ordered Ga<sub>0.5</sub>Al<sub>0.5</sub>Sb (space group P-4m2), Cl-on-Sb substitution, atomically ordered alloy, growth limit most favourable to defect formation, chlorine and antimony chemical potentials of -2.45 and -0.41 eV, respectively, measured from the elements by r2SCAN+rVV10 with HSE06 band edges (remark: not checked against measurements) -> formation energy with Fermi level at valence band top (charge +2) 1.28 eV, formation energy with Fermi level at valence band top (charge +1) 1.95 eV, formation energy with Fermi level at valence band top (charge 0) 2.55 eV, formation energy with Fermi level at valence band top (charge -1) 3.60 eV, formation energy with Fermi level at valence band top (charge -2) 4.83 eV, formation energy with Fermi level in mid gap 2.38 eV
reduced-density amorphous InGaZnO<sub>4</sub> (ρ = 5.24 g cm⁻³), O atom (neighbours Ga at 1.88 Å (which has 4 O), In at 2.10 Å (6 O), Zn at 2.22 Å (5 O), In at 2.36 Å (5 O); 2.82 Å from the defect) at an O vacancy (charge +2; the missing O was bonded to 1 In, 1 Ga and 2 Zn; nearest metals In at 2.3 Å, Zn at 2.4 Å, Zn at 2.5 Å, Ga at 2.8 Å and Zn at 3.4 Å), broadened by 1 eV, energy scale aligned to the experimental peak of ZnO by r2SCAN with half a core hole (remark: such values missed their lab check; a learned potential made the glass) -> onset of the O K-edge absorption (where the cross-section reaches 0.25 Mb) 531.11 eV, centroid of the O K-edge absorption (over 528 to 548 eV) 538.79 eV, peak energy of the O K-edge absorption (1st of 4 peaks) 534.0 eV, peak energy of the O K-edge absorption (2nd of 4 peaks) 538.4 eV, peak energy of the O K-edge absorption (3rd of 4 peaks) 540.4 eV, peak energy of the O K-edge absorption (4th of 4 peaks) 545.4 eV
gaseous Mo(PMe3), name: (trimethylphosphine)molybdenum by ωB97M-V//ωB97X-D3(BJ) (remark: not checked against measurements) -> anion vertical detachment energy (the anion is in loosely held pieces) 0.84 eV
the reaction SiBrCl3* → SiBrCl2* + Cl* on Si/Ti-terminated C54-TiSi2(131) (axes a < b < c) by harmonic transition-state theory on r2SCAN+rVV10//rev-vdW-DF2 (remark: the same calculation in rev-vdW-DF2 missed its lab check on barriers) -> log10 of the forward rate constant in s⁻¹ (200 °C) 11.5, log10 of the forward rate constant in s⁻¹ (300 °C) 11.7, log10 of the forward rate constant in s⁻¹ (400 °C) 11.9, log10 of the backward rate constant in s⁻¹ (300 °C, per site at unit coverages) -10.7, log10 of the reaction probability per collision from the gas (300 °C) 0.0
H at an interstitial site in amorphous In-Hf oxide (In:Hf = 5:1 at. ratio) by HSE06 (relaxed in HSE06) (remark: a learned potential made the glass; not checked against measurements; leaves out levels buried in the valence band; some of its traps are shallow in r2SCAN, and may ionise in a larger cell) -> standard deviation over sites of the filled Kohn-Sham defect level (charge -1, as a hydroxyl beside two trapped electrons) 0.27 eV
dissociation of adsorbed SiF<sub>2</sub>CH<sub>3</sub> into adsorbed CH<sub>3</sub> and SiF<sub>2</sub> on Si-terminated ZrSi<sub>2</sub>(021) (lattice parameters c < a < b) by harmonic transition-state theory on optB88-vdW//rev-vdW-DF2 (remark: the same calculation in rev-vdW-DF2 missed its lab check on barriers) -> log10 of the forward rate constant in s⁻¹ (200 °C) -4.8, log10 of the forward rate constant in s⁻¹ (300 °C) -1.7, log10 of the forward rate constant in s⁻¹ (400 °C) 0.4, log10 of the backward rate constant in s⁻¹ (300 °C, per site at unit coverages) -2.5
amorphous In-Ga-Zn oxide (In:Ga:Zn = 3:1:2), O atom (neighbours Ga at 1.90 Å (which has 4 O), Zn at 1.98 Å (4 O), In at 2.13 Å (5 O); 1.72 Å from the defect) at an O vacancy (charge +2; the missing O was bonded to 3 In and 1 Ga; nearest metals Ga at 2.2 Å, In at 2.3 Å, In at 2.4 Å, In at 2.5 Å and Zn at 3.2 Å), 1 eV broadening, energy scale calibrated to ZnO's measured peak by LAK with a full core hole on r2SCAN geometries (remark: such values missed their lab check; a learned potential made the glass) -> peak energy of the O K-edge absorption (5th of 5 peaks) 546.4 eV
SiO<sub>2</sub>/GaN (polar faces), N atom (bonded to 1 Ge at 1.87 Å and 3 Ga at 1.97 to 2.02 Å; bonded to the added Ge; 1.4 Å into the GaN from the interface at the Ga face (0001) of GaN) at a Ga dangling bond (backed by three N) with Ge in place of the Ga (charge +1; spin moment 1 μB; 0.7 Å into the GaN from the interface at the Ga face (0001) of GaN) in a stack by r2SCAN ΔSCF on HSE06 geometries (remark: atoms' shifts narrowly missed their lab check; one small model of the interface; the mean of any spin-split line) -> core-level N 1s binding-energy shift (relative to the mean line inside the GaN without the defect) 0.60 eV
wurtzite AlN (space group P6<sub>3</sub>mc), Y-on-Al substitution paired with a Mg-on-Al substitution, most stable configuration of each charge state by HSEsol (remark: not checked against measurements) -> transition level above valence band (0/-1) 0.93 eV, pressure coefficient of the transition level's height above the valence band (0/-1) 6 meV/GPa, pressure coefficient of the transition level's depth below the conduction band (0/-1) 37 meV/GPa
(2×2)-O/Ru(0001) (0.25 ML, hcp hollow), surface Ru atom (bonded to 9 Ru, and to O of the adsorbate; 1.2 Å below the adsorbate-free surface's top heavy atom) beside intact adsorbed (3-aminopropyl)triethoxysilane, surface concentration Γ = 0.57 nm⁻² by RPBE ΔSCF on r2SCAN+rVV10 geometries (remark: its lab check passed, but had no case like this) -> core-level Ru 3d5/2 binding energy (from the Fermi level, calibrated to one measured line) 279.60 eV, core-level Ru 3d5/2 binding-energy shift (relative to the substrate's own line) -0.39 eV
Si(100)-(2×1), with one H on each dimer atom, surface Si atom (bonded to 3 Si, and to Sb of the adsorbate; level with the adsorbate-free surface's top heavy atom) beside the adsorbed product of the step Si-H* + Sb(OEt)3 → Si-Sb(OEt)2* + EtOH, coverage 0.85 per nm² by HSE06 ΔSCF on r2SCAN+rVV10 geometries (remark: its lab check passed, but had no case like this; the product may have lower forms; less sure, as electrons probably drifted into a level that the hole pulls down) -> core-level Si 2p3/2 binding energy (from the vacuum level of the adsorbate-free surface, calibrated to one measured line) 103.97 eV, core-level Si 2p3/2 binding-energy shift (relative to the substrate's own line) 0.06 eV
amorphous In-Ga-Zn oxide (In:Ga:Zn = 1:1:2), O atom (bonded to 2 Ga and 1 Zn; 3.75 Å from the defect) at an O vacancy holding one H (charge +1; as H on metal; the missing O was bonded to 1 In and 2 Zn; nearest metals Zn at 1.9 Å, Zn at 1.9 Å, In at 2.8 Å, Ga at 3.2 Å and Ga at 3.4 Å) by r2SCAN meta-GGA (remark: such values missed their lab check; a learned potential made the glass) -> quadrupole coupling C_Q of ¹⁷O 4.51 MHz, field-gradient asymmetry η 0.38
amorphous In-Ga oxide (In:Ga = 1:2), O atom (bonded to 1 In and 2 Ga; 3.21 Å from the defect) at interstitial H (charge +1; as a hydroxyl; nearest metals Ga at 2.5 Å, In at 2.6 Å, Ga at 2.6 Å, In at 2.7 Å and In at 2.9 Å) by HSE06 on r2SCAN geometries (remark: such values missed their lab check; a learned potential made the glass) -> quadrupole coupling C_Q of ¹⁷O 6.42 MHz
amorphous indium gallium zinc oxide with an atomic ratio of In:Ga:Zn = 4:1:1, In atom (bonded to 5 O; to 4 O without the defect; 2.72 Å from the defect) at interstitial H (charge -1; as a hydroxyl; nearest metals In at 2.6 Å, In at 2.7 Å, In at 2.7 Å, In at 2.7 Å and In at 2.7 Å) by r2SCAN meta-GGA (remark: such values missed their lab check, which had only other elements; a learned potential made the glass; the structure isn't a minimum in HSE06; it may ionize in a larger cell; metals trap two of the electrons, and in HSE06 such forms are almost never as stable as charge +1) -> quadrupole coupling C_Q of ¹¹⁵In -239 MHz, field-gradient asymmetry η 0.52
polar orthorhombic (Pca21) ZrO2 with Y on 3.12% of the cation sites and H on 1.56% of the anion sites, stress-free, one quasi-random Zr31YO63H cell by r2SCAN+rVV10 -> effective coordination number of H 3.0, mean bond length of H 2.156 Å
adsorbate-free InAs(001)-β2(2×4), reaction PH2C(CH3)3(g) → PHC(CH3)3* + H* (dissociative adsorption) at the two atoms of one dimer (bare As and bare As), outermost-layer dimer, 2.96 nm² slab cell by RPBE//r2SCAN+rVV10 (remark: r2SCAN+rVV10 missed its lab check on barriers; the adsorbed state is at another site) -> activation barrier (from the adsorbed state) 1.67 eV
dissociation of adsorbed CH<sub>3</sub>CH<sub>2</sub>OH into adsorbed CH<sub>3</sub>CH<sub>2</sub>O and H on Ir(111) at an EtCp precoverage of 1.9 nm⁻², periodic surface cell of 1.61 square nanometres by rev-vdW-DF2 (remark: this method missed its lab check on clean surfaces' barriers) -> activation barrier from the adsorbed reactant 0.70 eV, reverse activation barrier from the separately adsorbed products 0.52 eV
CH3N(CH3)CH2CHNCH3 adsorbed on Al-terminated Ni2Al3(10-11) by r2SCAN+rVV10//rev-vdW-DF2 (remark: the same calculation in rev-vdW-DF2 missed its lab check) -> adsorption energy (negative if bound) -3.24 eV, formation energy (against CH4(g), NH3(g) and H2(g)) 3.53 eV
bare (-111) surface of monoclinic ZrO<sub>2</sub>, ligand transfer O* + PCl3 → O-PCl2* + Cl*, which hands Cl to a top Zr atom (originally bonded to 6 O), in-plane supercell area: 1.33 nm2 by ωB97M-V//r2SCAN+rVV10 (remark: not checked against measurements; the ligand ends on another atom) -> reaction energy (from the separated reactants to the product, at the best site found) -3.21 eV
Ir segregant at the Σ3 (111)[1-10] STGB in bcc Mo, one solute per 0.69 nm² of GB, occupying the Mo site that is most compressed by r2SCAN meta-GGA (remark: this method missed its lab check) -> segregation energy from a substitutional site in bulk Mo (negative if bound) -1.47 eV
SiO<sub>2</sub> (amorphous, 4.1 surface OH per nm²), O atom (in C2H7O2Si; bonded to C and Si; accepting an H bond from O) of the adsorbed product of the step O-SiMe(OMe)2* + H2O → O-SiMe(OH)(OMe)* + MeOH (earlier: SiMe(OMe)3 binds at O-H and loses OMe as MeOH), surface concentration Γ = 0.69 nm⁻² by r2SCAN on r2SCAN+rVV10 geometries (remark: one small patch, and a learned potential made the glass; the surface is metastable, as it has a lower form; the product may have lower forms) -> Bader charge of O (ground state) -1.38 e, Bader charge of O (with the core hole, counting its charge) -0.78 e, adsorbate's gain of Bader electrons with the core hole (which overstates the charge transfer) 0.11
Al<sub>0.25</sub>Ga<sub>0.75</sub>N coherently grown on (0001)-oriented GaN, Ga atom (bonded to 3 N at 1.93 to 1.94 Å; 2.0 Å from the defect's centre; 1.6 Å into the Al0.25Ga0.75N from the interface at the Ga face (0001) of GaN) at an N vacancy (charge +1; 1.0 Å into the Al0.25Ga0.75N from the interface at the Ga face (0001) of GaN) in a stack by HSE06 ΔSCF (remark: atoms' shifts narrowly missed their lab check; one small model of the interface; the alloy is an ordered stand-in; includes this model's interface dipole) -> core-level Ga 2p binding-energy shift (relative to the mean line inside the GaN without the defect) 0.75 eV
Al<sub>2</sub>Cu (space group I4/mcm), Mn_Cu-C_i pair, θ-phase, 96 lattice sites per supercell, pair distance 5.69 Å, sharing no host neighbours, C sitting next to 4 Al atoms by r2SCAN meta-GGA (remark: not checked against measurements; the functionals find different magnetic states; may not be converged with the k-mesh) -> binding energy (positive if they attract) -0.028 eV
reactant complex (RC) of the protolysis WBr5(g) + H2O2(g) → W(OOH)Br4(g) + HBr(g), multiplicity = 2 by ωB97X-D3(BJ) -> H-Br distance (bond that the reaction forms) 2.38 Å, H-Br Mayer bond order (bond that the reaction forms) 0.07
ZrO<sub>2</sub>:(Gd,F) in the polar Pca2₁ phase, 12.5% cation-site Gd and 6.25% anion-site F, zero stress, single Zr<sub>28</sub>Gd<sub>4</sub>O<sub>60</sub>F<sub>4</sub> SQS cell, homogeneous polarization switching with polar and spacer layers interchanged by r2SCAN+rVV10 (remark: not checked against measurements) -> switching barrier 78.7 meV per formula unit, energy of the reversed state relative to the start, with the dopants left in place 65.0 meV per formula unit, spontaneous polarization (half the charge switched along c) 48.3 μC/cm²
As vacancy near the pseudomorphic Al<sub>0.25</sub>Ga<sub>0.75</sub>As/GaAs(001) interface, 5.0 Å into the Al0.25Ga0.75As from interface 1, at a site bonded to 1 Al + 3 Ga, Fermi level at the VBM of GaAs, against grey As by r2SCAN meta-GGA (remark: one site in one model; includes a wider rearrangement of the stack; not checked against measurements) -> formation energy (charge 0) 3.82 eV, formation energy (charge -1) 4.25 eV
ordered Hf<sub>0.5</sub>Zr<sub>0.5</sub>O<sub>2</sub> (space group Pc), Sc-on-Hf substitution paired with a La-on-Zr substitution, polar orthorhombic phase, Hf and Zr in alternate (001) planes, charge -1, spin 1/2, about C1 symmetry, nucleus: O with 1 O at 2.09 Å, 1 Sc at 2.09 Å, 1 Zr at 2.09 Å and 1 La at 2.31 Å, with the most spin by PBEsol on HSE06 geometries (remark: this charge is never the stable one) -> isotropic ¹⁷O hyperfine coupling a -40.5 MHz, axial ¹⁷O hyperfine coupling b (A∥ = a + 2b) -72.2 MHz, quadrupole coupling eQVzz/h of ¹⁷O -7.15 MHz, net spin on the atom (in its Voronoi cell) 0.456 electrons
GaSb (space group F-43m), Ga PKA, 144-atom simulation box at 0 K, individual trajectory at recoil energy 7.57 eV, 4 bonded Sb neighbours, impulse along [-1 1 0.2] at 43° to the direction towards one of them, Ga atom 4.3 Å forward along the recoil axis and 0.6 Å off it by PBEsol on r2SCAN geometries (remark: not checked against measurements) -> energy stored in the relaxed damage 3.17 eV
a Si dangling bond (backed by two Si and one O) near the interface of HfO2 on Si(001), 0.6 Å into the Si from interface 2, the lower (001) face of Si against HfO2, total charge 0, reaction: among the atoms of Si• + HF, a step that breaks Hf-F and O-Hf and forms Si-F by LC-ωPBE + transition-state theory with a kT/h prefactor (remark: one path at one site in one model; a more direct path may be much lower; the reactants have a lower arrangement; not checked against measurements) -> log10 of the forward rate per second (at 125 °C) 5.3, log10 of the forward rate per second (at 400 °C) 8.7
amorphous organosilica (SiCOH) with a quarter of its siloxane linkages replaced by Si-CH<sub>2</sub>-Si (represented by Si<sub>32</sub>C<sub>16</sub>O<sub>48</sub>H<sub>32</sub>), reaction Si-O + CH3OH → Si-OCH3 + H-O of one molecule with one Si-O bond, attack at the Si of one SiO3C1 unit, 1.62 Å bond taken as typical, leaving O shared by 2 Si with a bridging angle of 143° by r2SCAN+rVV10 (remark: the glass is a bond-switching model; other bonds change too) -> zero-point correction to the reaction energy (from the free gas and the empty glass) 0.10 eV
an O vacancy near the interface of amorphous SiO2 on β-Ga2O3(010), 3.1 Å into the amorphous SiO2 from interface 1, at a site bonded to 2 Si by HISS (remark: one site in one model; a metastable level in HSE06; a nearby site is lower; a lower state of another sort isn't counted; the same calculation in HSE06 missed its lab check) -> transition level above valence band of β-Ga2O3 (+2/+1) 3.77 eV, transition level above valence band of β-Ga2O3 (+1/0) 1.73 eV
amorphous In-Ga oxide (In:Ga = 1:5), O atom (bonded to 1 In and 2 Ga; 2.98 Å from the defect) at interstitial H (charge -1; as H on metal; nearest metals Ga at 1.5 Å, Ga at 2.6 Å, Ga at 2.7 Å, In at 2.8 Å and Ga at 3.1 Å) by r2SCAN meta-GGA (remark: such values missed their lab check; a learned potential made the glass; usually not the lowest form at this charge; includes a lasting rearrangement of the glass; the sign means little, as η is near 1) -> quadrupole coupling C_Q of ¹⁷O 2.73 MHz, field-gradient asymmetry η 0.95